SnGeSb₄Te₈ [C2/m, no. 12] by DFT (r2SCAN) (remark: doubtful: it includes the strain energy of another functional's geometry) => ΔE_f -0.13 eV/atom
Ta₂WVS₈ [Pmm2, no. 25] by r2SCAN+D3(BJ) => calculated VBM–CBM gap 0.00 eV
rutile GeO2 [P42/mnm] by DFT (r2SCAN) => optical transition energy (median) 11.36 eV
CdHgGeSiP₄ [I4̄, no. 82] by DFT (r2SCAN) (remark: doubtful) => electron band mass 0.18 mₑ
Ga3Bi [P63/mmc], (10-10) surface, 17.1 Å film by DFT (r2SCAN) => work function 4.09 eV
InAlGaP₃ [Cm, no. 8] by DFT (r2SCAN) => theoretical density 3.781 g/cm^3, average distance from each atom to its closest neighbor 2.321 angstrom, a 13.42 angstrom, cell parameter along the b axis 3.937 angstrom, c 11.29 angstrom, interaxial angle β in the conventional cell 116.3 degrees
MnFe₄Ge₃ [Im3̄m, no. 229] by rVV10 => net magnetization 0.38 μB per atom
SrRu₂O₆ [P3̄1m, no. 162], O-site F, 1 in every 18 substituted by DFT-PBEsol => total magnetic moment per cell 1.004 μ_B, maximum atom-resolved spin moment 0.218 μ_B